## Ni2VSi2 (space group I4/mmm, no. 139)
BLYP results
formation energy: -0.23 eV/atom